First-principles data

With DFT-r2SCAN, we obtain for CaAg2F8 in P4/mcc, No. 124 an rms vibrational amplitude of silver along a single axis at T = 298 K of 0.110 Å, an rms vibrational amplitude of calcium along a single axis at T = 298 K of 0.109 Å and an rms vibrational amplitude of fluorine along a single axis at T = 298 K of 0.160 Å.